DFT (PBEsol) gives Dy2S2Te (I4/mmm) (at the lattice parameters of Ce2S2Te) a total magnetic moment per atom of 1.98 μ_B/atom.
DFT (r2SCAN) predicts that intermetallic Co4NiCu3 (R-3m) has a total magnetic moment per atom of 0.97 μ_B/atom.
HSE03 gives RaSrCaFeS6 (F-43m) (↑↓↑↓ spin stacking of (001) planes) a total magnetic moment per atom of 0.00 μ_B/atom.
DFT-LDA predicts that Ru3Rh4Co (Amm2) has a total magnetic moment per atom of 0.00 μ_B/atom.
TM gives intermetallic PtCoSn (C2/m) (at the lattice parameters of PtCoGa) a total magnetic moment per atom of 0.32 μ_B/atom.
vdW-DF-C09 predicts that intermetallic MgTi3Cu4 (R-3m) has a total magnetic moment per atom of 0.23 μ_B/atom.
DFT-LDA predicts that C4H16Cl4FeN2 (P21/c) (pressurized to 1.5 GPa) has a total magnetic moment per atom of 0.15 μ_B/atom.
r2SCAN+rVV10 gives Re2SSeTe2 (R3m) a total magnetic moment per atom of 0.31 μ_B/atom.
LDA (VWN) gives rock-salt NpSe a total magnetic moment per atom of 2.04 μ_B/atom.
DFT (PBEsol) predicts that intermetallic WCu2Co (R-3m) has a total magnetic moment per atom of 0.40 μ_B/atom.
DFT (PBEsol) gives Ag3Mn3VS8 (silver manganese vanadium sulfide) (R-3m) (under biaxial strain of -0.75% in the (0001) plane) a total magnetic moment per atom of 0.75 μ_B/atom.
DFT (r2SCAN) predicts that Ti2Co3Ni2Al3 (P4mm) (at 8 GPa) (remark: doubtful: the cells may be in different spin or electronic states, so their differences needn't come from the stated change) has a total magnetic moment per atom of 0.13 μ_B/atom.